* Ca1 In2 Pd3 [P6_3/mmc], at 300 K: r²SCAN median mean free path (MFP) of heat-conducting phonons 14 nm, median heat-carrier speed 1.8 km s⁻¹, median relaxation time of heat-carrying phonons 7.3 ps
* Ag1 Cd2 Ga1 Se4 [I-42m], at 300 K: r²SCAN+rVV10 median mean free path (MFP) of heat-conducting phonons 51 nm, median heat-carrier speed 1.7 km s⁻¹, median relaxation time of heat-carrying phonons 33 ps